Computed values

- BaCuSi(11-20) slab (space group P-6m2, #187), 10.3 Å film: LDA density of states within about 0.2 eV of the Fermi level 0.769 states/eV per atom
- ScZr2Au6 (space group C2/m), (010) surface, 7.7 Å film: PBEsol density of states within about 0.2 eV of the Fermi level 0.540 states/eV per atom